DFT results

bare Cu(111), reaction AcOH → C2H3O2* + H* (by C-H scission; AcOH = acetic acid), 0.88 nm² cell by r2SCAN+rVV10 → transition-state Bader charge of the reacting Cu atom 0.15 e, transition-state Bader charge of the reacting C atom -0.14 e, transition-state Bader charge of the reacting H atom -0.11 e